hexagonal Cu3InPd2 (space group P-62m, no. 189) (on the lattice of Au2Cu3In) was studied in HSE06, where its calculated band gap equals 0.00 eV.

hexagonal CsRbS4Sc2 (space group P-6m2, no. 187) was studied in GW (G0W0@PBEsol), where its calculated band gap equals 3.22 eV.

In experiments on unstrained MnNi3 (ordered fcc, Pm-3m), the band gap is 0 eV (metallic, no gap). L12 MnNi3 (+1% uniaxial strain along [001]) was studied in HSE06, where its calculated band gap equals 0.00 eV.

rhombohedral Be3HgS3Se (space group R3m, no. 160) was studied in TASK, where its calculated band gap equals 2.12 eV.

Within HSE06, K2ThAu2Te4 (space group C2/m) is found to have a calculated band gap of 1.16 eV.

Within evGW0@r²SCAN, monoclinic Al2As2GaSb (space group Cm, no. 8) is found to have a calculated band gap of 1.80 eV.

Within DD-r²SCANH+SOC, monoclinic CdHg2MgS4 (space group Pm, no. 6) is found to have a calculated band gap of 2.08 eV.

As measured, unstrained VC0.5 (alloy, orthorhombic, Pbcn) has a band gap of 0 eV (a metal, no gap). Within HSE12, trigonal CV2 (space group P-3m1, no. 164) (+3% uniaxial strain along [0001], other dimensions held) is found to have a calculated band gap of 0.00 eV.

Within HSE06, tetragonal PbTiO3 (space group P4mm) is found to have a calculated band gap of 3.06 eV.

tetragonal Br4Cs2Mg (space group I4/mmm, no. 139) was studied in evGW0@r²SCAN, where its calculated band gap equals 6.61 eV.

tetragonal CaO2Sr (space group P4/mmm, no. 123) was studied in PBEsol, where its calculated band gap equals 3.20 eV.

Within LC-ωPBE, rhombohedral Sb2SnTe4 (space group R-3m, no. 166) (-1.5% uniaxial strain along [1-100], other dimensions held) is found to have a calculated band gap of 3.40 eV.